* Ru(acac)2(CO)2* → Ru(acac)2(CO)* + CO* step on ruthenium (0001) bearing 5.0 adsorbed O atoms per nm², 1.59 nm² cell, acac: acetylacetonate: harmonic transition-state theory on RPBE//rev-vdW-DF2 (remark: any barrier to entering the layer is left out; may be too fast, as any rise to the separated fragments isn't counted) log₁₀ of the reaction probability per gas-surface collision at 300 °C, without blocking by the layer -20.1
* Ir(CH2CHCH2)3* → Ir(CH2CHCH2)2(CH2CCH2)* + H* on Ir(211) precovered with 5.5 H/nm², slab area 1.82 × 10⁻¹⁴ cm² per cell: harmonic transition-state theory on rev-vdW-DF2 (remark: this method missed its lab check on clean surfaces' barriers; any barrier to entering the layer is left out; may be too fast, as any rise to the separated fragments isn't counted) log₁₀ of the reaction probability per gas-surface collision at 300 °C, without blocking by the layer 0.0